Computed values

compound; space group; functional; remark; B/G; compressional wave velocity [km/s]; transverse speed of sound [km/s]; average elastic wave velocity v_m [km/s]; T_Debye [K]; κ_min [W m-1 K-1]
AuPdPtY; Pmmm; DFT (r2SCAN); metallic, and in good metals electrons carry most of the heat; 2.83; 4.03; 1.98; 2.22; 253; 0.65
Ag₃Au₃In; P6₃/m; DFT (r2SCAN); metallic, and in good metals electrons carry most of the heat; 4.32; 3.35; 1.41; 1.59; 181; 0.50
Ni₂PdTi₃; P4/mmm; DFT (r2SCAN); metallic, and in good metals electrons carry most of the heat; 2.83; 5.68; 2.78; 3.13; 385; 1.1
BiRh₂Sr₅; I4/mcm; DFT (r2SCAN); metallic, and in good metals electrons carry most of the heat; 1.80; 3.18; 1.80; 2.00; 187; 0.37
CrS₃V; P2₁/m; DFT (r2SCAN); -; 1.54; 5.89; 3.47; 3.85; 442; 1.1
BiCrTe₂; R3̄m; r2SCAN+rVV10; metallic, and in good metals electrons carry most of the heat; 4.10; 3.03; 1.30; 1.47; 142; 0.33
Al₃MgPd; Pnma; DFT (r2SCAN); metallic, and in good metals electrons carry most of the heat; 2.72; 5.67; 2.82; 3.16; 362; 0.93
MgPd₂Sn; P4/mmm; DFT (r2SCAN); metallic, and in good metals electrons carry most of the heat; 3.14; 4.48; 2.12; 2.38; 277; 0.74
Ca₈PdSn₂; C2/m; DFT (r2SCAN); metallic, and in good metals electrons carry most of the heat; 1.66; 4.08; 2.36; 2.62; 247; 0.49
AgBa₆PdRh₂; R3; DFT (r2SCAN); metallic, and in good metals electrons carry most of the heat; 2.90; 2.57; 1.25; 1.41; 123; 0.24
AgFe₂Y₅; I4/mcm; DFT (r2SCAN); metallic, and in good metals electrons carry most of the heat; 3.18; 3.78; 1.78; 2.00; 203; 0.47
Sm2SiO4Te; Pbcm; DFT (r2SCAN); -; 2.04; 5.34; 2.91; 3.24; 387; 1.0